Calculated properties

4H-SiC [P63mc], Cl on C's site next to a vacancy of Si, 4H polytype, charge +1, spin 1, on the hexagonal site of Si and the quasi-cubic site of C, about Cs symmetry, nucleus: C with 3 Si at 1.82 to 1.83 Å, 3.33 Å from the atom with the most spin / hybrid DFT (HSE06) / isotropic ¹³C hyperfine coupling a: 56.4 MHz / axial ¹³C hyperfine coupling b (A∥ = a + 2b): 19.1 MHz / net spin on the atom (in its Voronoi cell): 0.440 electrons / net s spin on the atom (in its PAW sphere): 0.023 electrons / net p spin on the atom (in its PAW sphere): 0.222 electrons